First-principles data

AlGaTe2 (space group Cm) by HSE06+D3(BJ) → mean atomic volume 29.1 Å^3/atom